GaTe in R3m / DFT-r2SCAN (remark: doubtful: it includes the strain energy of another functional's geometry) / E_f: -0.44 eV per atom [expt.: GaTe (C2/m): formation enthalpy = -78 kJ/mol (298 K, calorimetry)]
ordered Rb0.5Na0.5HO in Pm / DFT-PBE / E_f: -1.26 eV per atom
LaSbTi2O6 in R3 / DFT-PBE / E_f: -2.60 eV per atom
Eu2STe in P4/mmm / DFT-PBE / E_f: -1.82 eV per atom
TiMoCSn in Pmm2 / DFT (LDA) (remark: doubtful: it includes the strain energy of another functional's geometry) / E_f: 0.76 eV per atom
InGaAl2Sb4 in P1, P1 order with 50% unlike pairs / PET-OMAD-S+D3(BJ) (machine-learned potential) / E_f: -0.02 eV per atom
B12PbSn in P4/mmm / PET-MAD-S 1.6 (machine-learned potential) / E_f: 0.14 eV per atom
Mo3VS6Se2 in Pm / PBE+D3(BJ) / E_f: -0.92 eV per atom
Zn3S2Te in P3m1 / DFT-PBEsol (remark: doubtful: it includes the strain energy of another functional's geometry) / E_f: -0.62 eV per atom
ordered Sc0.5In0.25Al0.25N in P2/m / WC (remark: doubtful: it includes the strain energy of another functional's geometry) / E_f: -1.44 eV per atom
W2Ti2CN in I-4m2 / PET-OMat-S (machine-learned potential) / E_f: -0.53 eV per atom
AlGaP2 in P4/mmm / DFT-r2SCAN / E_f: -0.19 eV per atom
Ge2In2O5 in P-3m1 / DFT-r2SCAN (remark: doubtful: it includes the strain energy of another functional's geometry) / E_f: -1.15 eV per atom
K2WCl6 in Fm-3m / DFT-PBE / E_f: -1.34 eV per atom [expt.: formation enthalpy = -1.589 eV/atom (single crystal, 298 K)]
SnMg2Se3 in Immm / DFT-r2SCAN / E_f: -1.05 eV per atom
ordered TaWS0.5Se3.5 in P3m1 / rev-vdW-DF2 (remark: doubtful: it includes the strain energy of another functional's geometry) / E_f: -0.70 eV per atom
ordered CdS0.8Se0.2 in I4/mmm / PET-OMat-S (machine-learned potential) / E_f: -0.50 eV per atom
AlGa4InSb6 in Cm / TPSS (remark: doubtful: it includes the strain energy of another functional's geometry) / E_f: -0.11 eV per atom
AlRuCo2 in Fm-3m / PET-OMat-S (machine-learned potential) / E_f: -0.14 eV per atom
Li2CdSiSe4 in I-4 / DFT-PBE / E_f: -0.83 eV per atom
ordered CuTe0.5Se0.5 in P-6m2 / MACE-MPA-0 (machine-learned potential) (remark: doubtful: it relaxed to a cell whose proportions differ from the given one's by over 8%) / E_f: -0.04 eV per atom
Sc2GaAlO6 in Cm / DFT-PBEsol / E_f: -3.00 eV per atom
CoFePt2 in P4/mmm / PET-OMat-S (machine-learned potential) (remark: not the ground state) / E_f: -0.19 eV per atom
Ni3Pd3FeMn in P-4m2 / vdW-DF2 / E_f: -0.11 eV per atom
ordered Sn0.5Ge0.25Si0.25O2 in R3m / DFT-PBEsol / E_f: -1.66 eV per atom
ordered Sc0.25Al0.75BN2 in Pm / PET-OMAD-S+D3(BJ) (machine-learned potential) / E_f: -1.15 eV per atom
Al2GaPAs2 in Imm2 / PBE+D4 (remark: doubtful: it includes the strain energy of another functional's geometry) / E_f: -0.41 eV per atom
perovskite MgKF3 in Pm-3m / WC / E_f: -3.29 eV per atom
C1b PtMnSb / DFT-PBEsol / E_f: -0.30 eV per atom
VTi in Pmmn / PET-MAD-S 1.6 (machine-learned potential) / E_f: 0.14 eV per atom
MnNbSi in P-62m / DFT-PBE (remark: doubtful: it includes the strain energy of another functional's geometry) / E_f: -0.57 eV per atom
ordered Mg0.25Cd0.5Zn0.25Se in P3m1 / DFT-PBEsol / E_f: -0.73 eV per atom